Q: What does r2SCAN give for interstitial H in amorphous In-W-Zn oxide (In:W:Zn = 3:1:2) (155-atom sample no. 6) (remark: a learned potential made the glass; not checked against measurements)?
A: The mean relative energy of all O-site configurations vs. the lowest-energy structure found, charge +1 is 0.70 eV and the spread (standard deviation) of the site energies over all O sites, charge state +1 is 0.38 eV.